Calculated properties

1L-SnSe/1L-SnS2 by HSE06 with r2SCAN's spin-orbit shift (remark: unreliable, as it has next to no gap) -> calculated bandgap of SnS2 2.46 eV, calculated bandgap of SnSe 1.51 eV
1L-SnS2/1L-PbI2 by HSE06 with r2SCAN's spin-orbit shift -> calculated bandgap of PbI2 2.54 eV, calculated bandgap of SnS2 2.46 eV
1L-TeO2/1L-GaGeTe by HSE06 with r2SCAN's spin-orbit shift -> calculated bandgap of GaGeTe 1.58 eV, calculated bandgap of TeO2 3.67 eV
Mg(OH)2 on MoSe2 by HSE06 with r2SCAN's spin-orbit shift -> calculated bandgap of MoSe2 1.79 eV, calculated bandgap of Mg(OH)2 4.69 eV
WTeSe on PtSe2 by HSE06 with r2SCAN's spin-orbit shift -> calculated bandgap of PtSe2 1.74 eV, calculated bandgap of WTeSe 1.49 eV
1L-PtO2/1L-GaGeTe by HSE06 with r2SCAN's spin-orbit shift -> calculated bandgap of GaGeTe 1.58 eV, calculated bandgap of PtO2 3.43 eV
1L-CH/1L-Bi2Se3 by HSE06 with r2SCAN's spin-orbit shift (remark: unreliable, as it has next to no gap) -> calculated bandgap of Bi2Se3 0.915 eV, calculated bandgap of CH 4.32 eV
1L-MoSi2N4/1L-WSi2N4 by HSE06 with r2SCAN's spin-orbit shift -> calculated bandgap of WSi2N4 2.73 eV, calculated bandgap of MoSi2N4 2.40 eV
LaOI on SnSe2 by HSE06 with r2SCAN's spin-orbit shift -> calculated bandgap of SnSe2 1.45 eV, calculated bandgap of LaOI 4.50 eV
1L-MoS2/1L-PdSe2 by HSE06 with r2SCAN's spin-orbit shift -> calculated bandgap of PdSe2 2.25 eV, calculated bandgap of MoS2 2.07 eV
1L-PtSSe/1L-MoSi2N4 by HSE06 with r2SCAN's spin-orbit shift -> calculated bandgap of MoSi2N4 2.40 eV, calculated bandgap of PtSSe 2.11 eV
GaS on SnSb2Te4 by HSE06 with r2SCAN's spin-orbit shift -> calculated bandgap of SnSb2Te4 0.585 eV, calculated bandgap of GaS 3.30 eV